Calculated properties

At the GGA-PBEsol level, LaNbSi in P4/nmm shows a net spin moment of 0.0 Bohr magnetons per atom.

At the r²SCAN level, Zr3Tc in Immm shows a net spin moment of 0.0 Bohr magnetons per atom.

According to r²SCAN, Y7CoAl24O48 in C2 (remark: the magnetic order is undecided) has a net spin moment of 0.1 Bohr magnetons per atom.

According to r2SCAN+rVV10, Pr6P5 in C2/m (remark: 4f moments left out; the magnetic order is undecided) has a net spin moment of 0.1 Bohr magnetons per atom.

At the r²SCAN level, Sc4TiN5 in Immm shows a net spin moment of 0.0 Bohr magnetons per atom.

At the r2SCANh level, Ca16GaGe15O48 in P-1 shows a net spin moment of 0.0 Bohr magnetons per atom.

At the r²SCAN level, Eu3H in P63/mcm shows a net spin moment of 0.0 Bohr magnetons per atom.

According to HSE, GaAsO4 in C2221 has a net spin moment of 0.0 Bohr magnetons per atom.

According to r2SCAN+U, Dy2FeAsO7 in Imma (remark: 4f moments left out) has a net spin moment of 0.0 Bohr magnetons per atom.

According to HSEsol, Cu8In4Al4Te15Se in P1 has a net spin moment of 0.0 Bohr magnetons per atom.

According to GGA-PBEsol, jagüéite (Cu2Pd3Se4) has a net spin moment of 0.0 Bohr magnetons per atom.

At the r²SCAN level, ZrTe4 in P21/m shows a net spin moment of 0.0 Bohr magnetons per atom.

According to r2SCAN+U, NaFeMo2O8 in C2/c has a net spin moment of 0.0 Bohr magnetons per atom.

At the r2SCAN+rVV10 level, Cs2LiTbCl6 in Fm-3m (remark: 4f moments left out) shows a net spin moment of 0.0 Bohr magnetons per atom.

At the r²SCAN level, ordered Hf0.5Zr0.5 in P4/mmm shows a net spin moment of 0.0 Bohr magnetons per atom.

According to r²SCAN, TiPt2Cu in P4/mmm (remark: the magnetic order is undecided) has a net spin moment of 0.0 Bohr magnetons per atom.

At the r²SCAN level, Nd2ZnSi3 in P6/mmm (remark: 4f moments left out) shows a net spin moment of 0.0 Bohr magnetons per atom.

According to r2SCAN+D4, Si2Se in Pmmn has a net spin moment of 0.0 Bohr magnetons per atom.

According to r2SCAN+U, Ba2Co(PO4)2 in P21/c has a net spin moment of 0.0 Bohr magnetons per atom.

At the r²SCAN level, CsTlO2 in P63/mmc shows a net spin moment of 0.0 Bohr magnetons per atom.

At the r2SCAN+rVV10 level, CsAgHfSe3 in P21/m shows a net spin moment of 0.0 Bohr magnetons per atom.

According to r²SCAN, Dy5Cd in Cmmm (remark: 4f moments left out) has a net spin moment of 0.0 Bohr magnetons per atom.

According to GGA-PBEsol, TiRhSn in F-43m has a net spin moment of 0.0 Bohr magnetons per atom.

According to r²SCAN, Pd7InSi2 in I4/mmm has a net spin moment of 0.0 Bohr magnetons per atom.